r2SCAN+rVV10 run on polar orthorhombic HfO2 (space group Pca2_1) with 6.25% of the cations replaced by Sr and 12.5% by Ta, 0 GPa, one Hf26Ta4Sr2O64 quasirandom supercell, lowest of the unconstrained ferroelectric switching paths found, 32 formula units (remark: the saddle is unconfirmed) finished: volume per cation site (at the transition state) = 35.18 Å³, computed band gap (at the transition state) = 4.08 eV
r2SCAN+rVV10 run on wurtzite AlN co-doped with Mg (8.33% of cation sites) and Ti (8.33% of cation sites), biaxially strained (-2%) (0001) film, single Al40Mg4Ti4N48 SQS, coherent polarization reversal through the layered hexagonal phase finished: volume per cation site (at the transition state) = 18.60 Å³, c/a ratio (at the transition state) = 1.465, computed band gap (at the transition state) = 1.40 eV
r2SCAN+rVV10 run on polar orthorhombic Hf0.5Zr0.5O2 (space group Pca2_1) with 6.25% of the cations replaced by La and 3.12% by W, zero pressure, one Zr15Hf14La2WO64 SQS finished: volume per cation site = 34.24 Å³, mean polar displacement of the anions from their fluorite sites = 0.278 Å
r2SCAN+rVV10 run on polar orthorhombic ZrO2 (space group Pca2_1) with 6.25% of the cations replaced by Sc and 3.12% by W, 0 GPa, one Zr29Sc2WO64 quasirandom supercell, lowest of the unconstrained ferroelectric switching paths found, 32 formula units finished: volume per cation site (at the transition state) = 33.99 Å³, computed band gap (at the transition state) = 3.37 eV
r2SCAN+rVV10 run on wurtzite GaN with Gd on 33.3% of the cation sites, (0001) film at +2% biaxial strain, one quasi-random Ga32Gd16N48 cell, uniform polarization reversal through the layered hexagonal structure (remark: 4f levels left out) finished: volume per cation site (at the transition state) = 26.59 Å³, c/a ratio (at the transition state) = 1.467, computed band gap (at the transition state) = 1.50 eV
r2SCAN+rVV10 run on wurtzite GaN with Mg on 8.33% of the cation sites and Zr on 8.33% of the cation sites, (0001) film at -2% biaxial strain, one quasi-random Ga40Mg4Zr4N48 cell, uniform polarization reversal through the layered hexagonal structure finished: volume per cation site (at the transition state) = 22.66 Å³, c/a ratio (at the transition state) = 1.647, computed band gap (at the transition state) = 2.21 eV
r2SCAN+rVV10 run on wurtzite AlN with Mg on 8.33% of the cation sites and Si on 8.33% of the cation sites, (0001) film at +3% biaxial strain, one quasi-random Al40Mg4Si4N48 cell, lowest unconstrained path found for polarization reversal in 48 formula units finished: volume per cation site (at the transition state) = 21.87 Å³, c/a ratio (at the transition state) = 1.538, computed band gap (at the transition state) = 3.46 eV
r2SCAN+rVV10 run on Al-substituted polar orthorhombic HfO2 with Al on 12.5% of cation sites and 3.12% of the O sites vacant to compensate it, εxx = εyy = -2% referred to the polar phase's (111) plane, this phase's own lowest-energy orientation, one SQS realization, Hf28Al4O62 finished: volume per cation site = 31.93 Å³, mean in-plane stress (positive if tensile) = -7.8 GPa
r2SCAN+rVV10 run on polar orthorhombic (Pca21) Hf0.5Zr0.5O2 with Er on 6.25% of the cation sites and compensating vacancies on 1.56% of the O sites, (111) film at -2% biaxial strain, one quasi-random Hf15Zr15Er2O63 cell, uniform polarization reversal through the tetragonal structure (remark: 4f levels left out) finished: volume per cation site (at the transition state) = 33.35 Å³, computed band gap (at the transition state) = 4.16 eV
r2SCAN+rVV10 run on wurtzite AlN co-doped with Ca (16.7% of cation sites) and Si (16.7% of cation sites), (0001) film, -2% biaxial strain, one Al32Ca8Si8N48 SQS, lowest-barrier unconstrained switching path found, 48 f.u. finished: volume per cation site (at the transition state) = 22.13 Å³, c/a ratio (at the transition state) = 1.688, computed band gap (at the transition state) = 2.73 eV
r2SCAN+rVV10 run on Hf0.25Zr0.75O2, tetragonal, S.G. P42/nmc, 3.12% of cation sites occupied by Si, zero pressure, one Zr24Hf7SiO64 SQS finished: volume per cation site = 33.30 Å³
r2SCAN+rVV10 run on orthorhombic (oIII, Pca2_1) ZrO2 with 1.56% of its oxygen sites left vacant without charge compensation, coherent with the polar phase's (001) plane at +2% biaxial strain, in its own energetically preferred orientation, Zr32O63 simulation cell finished: volume per cation site = 34.67 Å³, mean in-plane stress (positive if tensile) = 6.5 GPa